DFT results

At the Boltzmann equation in PET-MAD, on a structure that the potential relaxed and DFT didn't level, CaPtO2 (C2/m) (temperature: 300) shows an average κL at 300 K (MLIP, BTE) of 21.05 W/(m K), a maximum directional lattice thermal conductivity κ_lat at T = 300 K (BTE with MLIP force constants) of 40.30 W/(m K), a lowest directional lattice thermal conductivity at 300 K from the Boltzmann transport equation with a machine-learning interatomic potential of 8.15 W/(m K), a κph anisotropy ratio (max/min, 300 K, MLFF + BTE) of 4.95, a mean phonon thermal conductivity κph at 300 K for isotopically pure material (Boltzmann transport, machine-learned force field) of 21.24 W/(m K) and a mean relative phonon linewidth at 300 K (BTE, machine-learning potential) of 1.53 %.